PBE0-D3(BJ) run on gas-phase reaction MgH2 → MgH + H finished: r(Mg-H), leaving ligand, reactant geometry = 1.705 Å, total Wiberg-Mayer bond order to the dissociating ligand = 0.50, relaxed force constant (1/compliance constant) of the scissile bond = 149 N/m, Σq_Bader over the atoms of the leaving ligand, reactant state = -0.77 e, non-ZPE-corrected dissociation energy to fragments in their unrelaxed geometries = 286 kJ/mol